We ran CCSD(T)//PBE0-D3(BJ) on the gas-phase reaction CoI2 + SiH4 → CoHI + SiH3I (remark: not checked against measurements; the saddle lies below the separated products; spin-orbit coupling is treated only roughly; oxidative addition wasn't searched) and found that its Δ‡H (one step, 298 K, from separated reactants) is 79.4 kJ/mol.
We ran r2SCAN-D4//ωB97X-D3(BJ) on the gas-phase reaction HfCpCl3 + Si(NH2)4 → Hf(NHSi(NH2)3)Cl3 + CpH (second reactant: a molecular model of an amino group; surface modeled: silicon nitride) (remark: not checked against measurements; another of the model's groups binds in the highest saddle, which may lie too low) and found that its enthalpy of activation at 298 K (singlet pathway, from separated reactants) is 36.3 kJ/mol.
We ran r2SCAN-D4//PBE0-D3(BJ) on the gas-phase reaction ZnH(OMe) → ZnH2 + HCHO (remark: not checked against measurements) and found that its one-step activation enthalpy at 298 K is 139.8 kJ/mol.
We ran ωB97M-V//ωB97X-D3(BJ) on the gas-phase reaction MoOF4 + Si(OOH)(OSiH3)3 → Mo(OOSi(OSiH3)3)(OH)F4 (second reactant: a molecular model of a hydroperoxide; surface modeled: silica) (remark: not checked against measurements; another of the model's groups binds in the highest saddle, which may lie too low) and found that its enthalpy of activation at 298 K (singlet pathway, from separated reactants) is 86.2 kJ/mol.